Relaxed structures from a DFT study of the reaction Sc(N(CH3)2)3* → Sc(CH3NCH2)(N(CH3)2)2* + H* on Al/Sc-terminated Al3Sc(111) precovered with 10.3 H per nm²

They can include metastable forms and reference structures, such as a clean host or a free molecule. Learned potentials proposed many of the starting structures, and made any amorphous part.

A slab (Al84H21Sc28), relaxed in rev-vdW-DF2 with the first 56 atoms held:
133
Lattice="15.3199 0 0 -7.66 13.2674 0 0 0 25" pbc="T T F"
Sc 0 0 6
Al 7.66 0 6
Al 2.736 0.948 6
Al 10.396 0.948 6
Sc 5.471 1.895 6
Al 13.131 1.895 6
Al 0.547 2.843 6
Al 8.207 2.843 6
Al 3.283 3.791 6
Sc 10.943 3.791 6
Al -1.641 4.738 6
Al 6.019 4.738 6
Sc 1.094 5.686 6
Al 8.754 5.686 6
Al -3.83 6.634 6
Al 3.83 6.634 6
Al -1.094 7.581 6
Sc 6.566 7.581 6
Al 1.641 8.529 6
Al 9.301 8.529 6
Sc -3.283 9.477 6
Al 4.377 9.477 6
Al -0.547 10.424 6
Al 7.113 10.424 6
Al -5.471 11.372 6
Sc 2.189 11.372 6
Al -2.736 12.32 6
Al 4.924 12.32 6
Al 6.019 0.316 8.364
Al 13.678 0.316 8.364
Al 1.094 1.264 8.364
Sc 8.754 1.264 8.364
Al 3.83 2.211 8.364
Al 11.49 2.211 8.364
Sc -1.094 3.159 8.364
Al 6.566 3.159 8.364
Al 1.641 4.107 8.364
Al 9.301 4.107 8.364
Sc 4.377 5.054 8.364
Al 12.037 5.054 8.364
Al -0.547 6.002 8.364
Al 7.113 6.002 8.364
Al 2.189 6.95 8.364
Sc 9.848 6.95 8.364
Al -2.736 7.897 8.364
Al 4.924 7.897 8.364
Sc 0 8.845 8.364
Al 7.66 8.845 8.364
Al -4.924 9.793 8.364
Al 2.736 9.793 8.364
Al -2.189 10.74 8.364
Sc 5.471 10.74 8.364
Al 0.547 11.688 8.364
Al 8.207 11.688 8.364
Sc -4.377 12.636 8.364
Al 3.283 12.636 8.364
Al 4.387 0.641 10.729
Sc 12.041 0.62 10.719
Al -0.543 1.556 10.723
Al 7.096 1.591 10.735
Sc 2.175 2.525 10.723
Al 4.928 3.437 10.704
Al 0.012 4.437 10.744
Al 10.399 5.353 10.74
Al 5.483 6.328 10.726
Al 0.556 7.231 10.725
Al -4.353 8.241 10.716
Al 1.122 10.121 10.745
Sc 8.782 10.14 10.679
Al -3.799 11.039 10.739
Al 3.809 11.058 10.725
Sc -1.086 12.015 10.696
Al 6.588 12.022 10.724
Al 1.655 12.944 10.739
Al -6.035 12.969 10.726
Al 9.865 2.554 10.759
Al 12.602 3.491 10.8
Sc 7.648 4.443 10.781
Al 2.75 5.359 10.754
Sc -2.201 6.328 10.798
Al 8.218 7.282 10.79
Sc 3.287 8.209 10.8
Al -1.616 9.145 10.794
Al 6.039 9.151 10.784
Al 3.308 3.744 13.045
Al 9.332 8.595 13.03
Al -0.522 10.469 13.04
Al 7.152 10.452 13.017
Sc 0.011 0.014 13.122
Al 7.674 0.017 13.078
Al 2.74 0.909 13.1
Al 10.381 0.954 13.097
Sc 5.469 1.863 13.138
Al 13.156 1.876 13.071
Al 0.462 2.873 13.142
Al 5.954 4.649 13.058
Al 3.769 6.63 13.089
Al 11.328 6.664 13.067
Al 1.506 8.586 13.147
Al -5.441 11.409 13.081
Sc 2.203 11.403 13.131
Al -2.754 12.32 13.073
Al 4.951 12.26 13.102
Al 8.223 2.775 13.173
Sc 10.958 3.778 13.173
Sc 1.154 5.665 13.172
Al 8.774 5.686 13.19
Sc 6.543 7.558 13.229
Sc -3.248 9.479 13.157
Al 4.384 9.532 13.198
Al -1.615 4.765 13.264
Al -1.061 7.547 13.294
H 5.328 6.134 14.031
H 6.039 0.15 14.132
H 13.537 0.286 14.14
H 1.18 1.393 14.134
H 3.673 2.144 14.145
H 11.603 2.06 14.128
H 1.743 3.934 14.118
H 7.782 8.995 14.072
H -5.043 9.9 14.137
H -2.059 10.876 14.11
H 8.243 11.55 14.115
H 0.422 11.782 14.135
H 6.673 3.181 14.182
H 9.163 4.017 14.191
H 2.666 9.677 14.165
H 3.305 12.819 14.157
H 12.401 4.617 14.386
H 2.637 6.45 14.365
H 7.806 6.412 14.406
H -2.16 8.261 14.411
H 5.177 8.607 14.406
